Calculated properties

Compound	Symmetry	System	Method	Result	experiment
Pt11Ge6	Imm2	-	r2SCAN	energy of formation -0.4 eV/atom	-
Ir	Cm	-	r2SCAN	density 19.44 g/cm³; energy above competing phases 340 meV/atom; cohesive energy 6.78 eV/atom; states at Fermi level 0.98 per eV per atom	Ir (Fm-3m): density 22.5 g/cm³ (given as specific gravity), cohesive energy 6.93 eV per atom (sublimation energy)
CoLaN<sub>2</sub>	I-42d	-	r2SCAN	volume 13 Å³/atom	-
Fe<sub>2</sub>Ge<sub>3</sub>Mn<sub>3</sub>	P6<sub>3</sub>/mcm	(11-22) face	r2SCAN	surface energy 1.3 J/m2	-
Li7Cd5GaGe3O16	P1	-	r2SCAN	density 4.97 g/cm³; energy above competing phases 25 meV/atom; cohesive energy 4.25 eV/atom	-
Ir<sub>2</sub>Mo<sub>6</sub>N<sub>3</sub>Os<sub>7</sub>	P-62m	-	r2SCAN	shear modulus 215 GPa; Young's modulus 543 GPa	-
BaF<sub>2</sub>SSr	P3m1	-	an estimate of Ce³⁺'s light (r2SCAN+U ΔSCF and a learned potential's force constants)	estimated Stokes shift of Ce³⁺ 0.24 eV; estimated width of each of Ce³⁺'s two emission bands at 300 K 193 meV	-
HfZrAs	I4/mmm	-	r2SCAN	shear modulus 58 GPa; Young's modulus 153 GPa	-